GaN, Vac_Ga–Mn_Ga pair, charge +1, spin 2, about C1 symmetry, nucleus: Ga with 4 N at 1.93 to 1.94 Å, 4.53 Å from the atom with the most spin; DD-PBE0 on HSE06 geometries (remark: a state with opposed spins is lower; the ground state is unsure); ⁶⁹Ga quadrupolar coupling constant CQ: 8.22 MHz; site spin magnetisation (Voronoi-cell integration): -0.002 electrons
β-Ga2O3, Zr_Ga–Li_Ga pair, charge 0, spin 1/2, on the Ga site with 4 O at a mean 1.84 Å and the Ga site with 6 O at a mean 2.00 Å, about C1 symmetry, nucleus: Ga with 4 O at 1.83 to 1.86 Å, 3.28 Å from the atom with the most spin; DD-PBE0 on HSE06 geometries (remark: the sign means little, as η is near 1); ⁶⁹Ga quadrupolar coupling constant CQ: 16.2 MHz